At the transition-state theory on HSE06-D3(BJ)//r2SCAN+rVV10 level, the reaction O-[C3H9Si]* + AlMe3 → O-AlMe2* + [C3H9Si]Me (AlMe3 = trimethylaluminium) at a full inhibitor layer of (dimethylamino)trimethylsilane (bound by SiMe3(NMe2) + H* → SiC3H9* + C2H7N; 2.8 per nm²) on amorphous SiO2 with 4.1 OH per nm² (1.45 nm² cell, gas at 10 Pa) (remark: not checked against measurements; one patch of a glass that a learned potential made; the slab has a lower form; with estimated vibrations) shows a log10 of the rate constant from the adsorbed state in s⁻¹ at 250 °C of -9.0.

According to transition-state theory on ωB97M-V//r2SCAN+rVV10, the reaction NH2* + butanal → N=C4H8* + H2O on a-Si$_3$N$_4$ slab terminated by NH$_2$ (4.3 nm⁻²) and NH (4.3 nm⁻²) (A = 1.16 nm², P = 10 Pa) (remark: r2SCAN+rVV10 missed its lab check on sticking probabilities; its edge-sharing tetrahedra may be unusually reactive; one patch of a glass that a learned potential made; the slab has a lower form; with estimated vibrations) has a log10 of the rate constant from the adsorbed state in s⁻¹ at 250 °C of -4.8.